Computed values

* amorphous As5Te58S37: r2SCAN+rVV10 (remark: a learned potential made the glass) gravimetric density 4.634 g cm⁻³, elastic modulus (E) 16.3 GPa, average coordination number 2.22, mean bond length 2.559 Å, formation energy relative to the pure elements 0.117 eV per atom